Computed values

Q: What does DD-r²SCAN give for interstitial Rh in wurtzite GaN (space group P63mc) (net spin 1 μB at charge 0 and 0 μB at charge -1, in a metastable form at charge 0)?
A: The transition level above valence band (0/-1) is 2.77 eV and the transition level below conduction band (0/-1) is 0.92 eV.

Q: What does HSE06 on r²SCAN+rVV10 geometries give for a 5-layer stack of WSe2 in AbA BcB CaC AcA CbC stacking (sites lettered from the bottom, anions in capitals) (remark: not checked against measurements)?
A: The conduction band minimum relative to the vacuum above (at 0.53 of the way from Γ to K) is -3.670 eV, the share of the conduction band minimum on layer 1 from the bottom is 16 %, the share of the conduction band minimum on layer 2 from the bottom is 30 %, the share of the conduction band minimum on layer 3 from the bottom is 30 %, the share of the conduction band minimum on layer 4 from the bottom is 20 % and the share of the conduction band minimum on layer 5 from the bottom is 4 %.

Task: estimate the r²SCAN on r²SCAN+rVV10 geometries result for an O atom (bonded to H and C; donating an H bond to O) of intact adsorbed EtCOOH on amorphous Al2O3 surface at a coverage of 7.2 OH per nm² (coverage 0.90 × 10¹⁴ cm⁻²) (remark: one small patch, and a learned potential made the glass; the surface is metastable, as it has a lower form).
Answer: Bader charge of O (ground state) -1.24 e, Bader charge of O (with the core hole, counting its charge) -0.73 e and adsorbate's gain of Bader electrons with the core hole (which overstates the charge transfer) 0.14

Task: estimate the r²SCAN+rVV10 result for barium- and fluorine-doped TiO2 anatase (1 Ba in place of titanium and 2 F in place of oxygen in 16 formula units) (most stable of the configurations tested, unstressed P-4m2 structure, axes as in ideal anatase with a ≤ b) (remark: this method missed its lab check).
Answer: soft-mode frequency along a 242 cm-1, soft-mode frequency along b 242 cm-1, soft-mode frequency along c 290 cm-1, soft-mode share of the ionic permittivity along a 0.21, soft-mode share of the ionic permittivity along b 0.21 and soft-mode share of the ionic permittivity along c 0.10

Q: What does LAK on r²SCAN geometries give for a Ga atom (neighbours O at 1.83, 1.85 and 1.95 Å; nearest metal Ga at 3.02 Å; 1.55 Å from the defect) with the most spin in its sphere at an O vacancy (charge +1; the missing O was bonded to 3 Ga and 1 Zn; nearest metals Ga at 1.6 Å, Zn at 2.2 Å, Ga at 2.5 Å, Ga at 2.5 Å and Ga at 3.2 Å) in amorphous Ga-Zn oxide (Ga:Zn = 5:1) (remark: not checked against measurements; a learned potential made the glass; the isotropic part lacks core polarization; this form is never the stable one in HSE06)?
A: The isotropic ⁶⁹Ga hyperfine coupling is 3530 MHz, the principal ⁶⁹Ga hyperfine value (smallest in size) is 3448 MHz, the principal ⁶⁹Ga hyperfine value (middle in size) is 3448 MHz and the principal ⁶⁹Ga hyperfine value (largest in size) is 3693 MHz.

Q: What does PBE0-D3(BJ) give for the gas-phase reaction Pb(NEt2)2 → PbH(NEt2) + EtN=CHMe (remark: not checked against measurements)?
A: The activation enthalpy at 298 K (one step) is 107.4 kJ/mol and the activation entropy at 298 K and 1 bar (one step) is -4 J/(mol K).

Q: What does r²SCAN+rVV10 give for acetic acid adsorbed on Ir(111), with a quarter layer of O in fcc hollows (2×2) (0.98 intact molecules per nm²) (remark: not checked against measurements; at best metastable, as a reacted form is lower in r2SCAN+rVV10)?
A: The adsorption energy (negative if bound) is -1.22 eV.

Task: estimate the r²SCAN-D4//ωB97X-D3(BJ) result for the gas-phase ion-pair formation e⁻ + AlCl2(dmp) → AlCl(dmp)⁺ + Cl⁻ + e⁻ (dmp: 3-dimethylaminopropyl) (remark: not checked against measurements).
Answer: thermochemical threshold energy at 0 K 7.12 eV

Q: What does ωB97M-V/SMD//B3LYP-D4 give for Si(GeH3)3-H + H2O (aqueous Si-H cleavage, SiGe cluster model) (associative pathway in pure water, 3 extra explicit H2O) (remark: this method missed its lab check)?
A: The electronic energy of the reactant complex relative to the separated reactants is -24.9 kJ/mol, the electronic energy of the first transition state relative to the separated reactants (Si-O forms and 2 H transfers) is 74.8 kJ/mol, the electronic energy of the intermediate relative to the separated reactants (adduct) is 73.6 kJ/mol, the electronic energy of the second transition state relative to the separated reactants (Si-H breaks and 2 H transfers) is 106.2 kJ/mol and the electronic energy of the product complex relative to the separated reactants is -46.7 kJ/mol.

Task: estimate the ωB97M-V//ωB97X-D3(BJ) result for electron-attachment-induced NH2 loss from gas-phase Ga(NH2)3 giving Ga(NH2)2⁻ (remark: not checked against measurements).
Answer: thermochemical threshold energy at 0 K 2.35 eV

Task: estimate the a mean-field microkinetic model on rev-vdW-DF2 (worse than guessing on published processes) result for IrAl-on-IrAl(110) atomic layer deposition (thermal, IrF6 → AlH3(N(CH3)3), Al/Ir-terminated substrate) (doses: 10 Pa for 2 s then 100 Pa for 10 s, with 5 s purges) (remark: this model missed its lab check; some by-products' volatility is assumed; saturation is unsure, as dense layers rebuild the surface; no growth of IrAl, with solid C favoured; that may be false, as this functional puts deposition too far uphill; the co-reactant alone keeps depositing its own metal).
Answer: net Al growth per cycle (100 °C) 0.00 atoms/nm² and net Ir growth per cycle (100 °C) 0.00 atoms/nm²

Q: What does rev-vdW-DF2 give for CH2NCH adsorbed on Si-terminated NiSi2(111) (remark: this method missed its lab check; the surface itself rearranges)?
A: The formation energy (against CH4(g), NH3(g) and H2(g)) is 2.95 eV.